r2SCAN run on InRhF6 (R-3) finished: highest polar longitudinal frequency = 624 cm-1